Computed values

r2SCAN meta-GGA gives SrPdIO6 (space group C2) a hole effective mass along the b axis of 13 m_0 and an effective mass of holes at 8° to the a-axis of 29 m_0.
r2SCAN meta-GGA predicts that KRaSiO₃(OH) (space group P2₁) has a hole effective mass at 2° from [101̄] of 4.7 m_0, a hole effective mass along the b axis of 5.8 m_0 and a hole effective mass along [101] of 14 m_0.